* ordered Ba0.5Sr0.5F in No. 166: PBEsol lowest optical phonon at the zone centre (negative if imaginary) 72.10 cm⁻¹